Calculated properties

Ba2VS4 in I4/mmm, In_V, 1 out of 5 by PBEsol+DMFT → largest screened d-shell local moment in the paramagnetic phase 0.729 μ_B, largest instantaneous d-shell moment m_inst 1.843 μ_B
Mg3Zn5S5Se3 in Pm, As_Se (site 3 of 3), 1 out of 6 by HSE06 (remark: doubtful: it includes the strain energy of another functional's geometry) → ΔE_sub 2.67 eV
Ta4NbC5, thin (001)-oriented layer, thickness of about 9 Å, with substitution of the outermost Ta by Ti by HISS → E_vac − EF 3.93 eV
TiHf2NbO8 in Cmmm by PBEsol+DMFT → largest screened d-shell local moment in the paramagnetic phase 0.947 μ_B, largest instantaneous d-shell moment m_inst 1.352 μ_B
TaW3Mo4 in Immm, (100) surface, 7.9 Å film by HSE06 (remark: doubtful: it includes the strain energy of another functional's geometry) → surface energy 4.00 J/m2
Ti3TaIn2C2 in P3m1 by MACE-MPA-0 (machine-learned potential) (remark: without LO-TO splitting) → highest phonon wavenumber at q = 0 (without LO–TO splitting) 533 cm^-1
Cu2MoSe4 in I-42m, free-standing 2D crystal, 4 ML by LDA → calculated band gap 0.87 eV
InAl3BAs5 in R3m, (11-20) facet, d_slab = 5.9 Å by r²SCAN → ionization potential (IP) 4.84 eV
Co2CuAg4Al in P4mm by EAM (force field) → elastic-constant Debye temperature TD 302.1 K
Sb2Se2Te in R-3m, I_Te, 1 out of 7 by r2SCAN+D3(BJ) → unit-cell parameter a 4.146 Å, unit-cell parameter c 29.55 Å, average of the 6 shortest interatomic distances from the doping site 3.311 Å, change in average atomic volume 1.782 %
SrSb2 in P21/m, (110) facet, d_slab = 6.4 Å by HSE06 → ionization potential (IP) 4.40 eV
In4ZrTe4 in P-1 by r²SCAN → volume 32.7 A^3/atom
TiVO3 in R32, Ti_V⁰, calculated in a cell of 40 atoms by HSE06 → calculated maximum gap around the Fermi energy 0.375 eV, calculated energy gap between occupied and unoccupied states 0.000 eV, M_tot per cell 1 μ_B, maximum site-projected spin moment 2.320 μ_B
Hf2Zr3MoN6 in P31m by WC → DOS within ~0.4 eV of EF 0.368 states/eV per atom
CaPd2Zn2 in I4/mmm by r²SCAN → formation enthalpy -0.61 eV per atom
TaNb3C2N2 in P-6m2 by optB88-vdW (remark: doubtful: it includes the strain energy of another functional's geometry) → formation enthalpy -0.97 eV per atom
Hf2VS4Se2 in C2/m, free-standing 2D crystal, 2 ML by LDA → net magnetic moment μ 0.12 μ_B/atom
rhombohedral CrCl3 by rev-vdW-DF2 (remark: doubtful) → hole conductivity effective mass (directional harmonic mean) 2.844 m_e
Sc2Te3 in R-3c, (0001) facet, d_slab = 13.2 Å by LDA (remark: doubtful: it includes the strain energy of another functional's geometry) → surface energy 0.12 J/m2
Zr3TiN4 in I4/mmm, (100) facet, d_slab = 9.0 Å by r²SCAN (remark: doubtful) → DOS within ~0.2 eV of EF 0.429 states/eV per atom
Cs2SbSnH in P-1, Cu_i⁰, calculated in a cell of 30 atoms by r²SCAN → M_tot per cell 1 μ_B, maximum site-projected spin moment 0.178 μ_B
NaBaGaF6 in P312, Cd_Na, 1 out of 6 by r2SCAN+rVV10 → calculated maximum gap around the Fermi energy 5.143 eV, calculated energy gap between occupied and unoccupied states 0.558 eV
AgSn2Se3 in Immm, (010) facet, d_slab = 11.4 Å by LDA (remark: doubtful: it includes the strain energy of another functional's geometry) → surface energy 0.39 J/m2
K3LaF6 in C2/m, (010) facet, d_slab = 13.3 Å by r²SCAN → ionization potential (IP) 7.55 eV